First-principles data

La4H8BrCl3 [#6]; HSE06+D3; formation energy referenced to the R-3m phases of LaH2Br and LaH2Cl: 0.391 meV/atom